DFT results

Q: What does MACE-MPA-0 (machine-learned potential) give for BaAg2 in P6/mmm?
A: The enthalpy of formation is -0.30 eV per atom.

Q: What does rMS-RPBEl give for EuGe2-type barium disilicide (under biaxial strain of -0.75% in the (0001) plane)?
A: The density of states N(E) averaged over approximately EF ± 0.2 eV is 0.268 states/eV per atom, the average band velocity magnitude at EF is 5.636 10⁵ m/s, the strain energy per atom is 1.328 meV/atom and the half-trace of the in-plane stress tensor (compression negative) is -1.078 GPa.

Q: What does PBEsol give for AsCdSbSr2 in Cmc2_1, No. 36 (under biaxial strain of +1% in the (010) plane) (remark: without LO-TO splitting)?
A: The top zone-centre optical mode is 164 cm⁻¹.

Task: estimate the MACE-MPA-0 (machine-learned potential) result for Sc2AlN3 in I4/mmm (+1% biaxial strain in the (001) plane).
Answer: strain energy per atom 2.165 meV/atom and half-trace of the in-plane stress tensor (compression negative) 3.164 GPa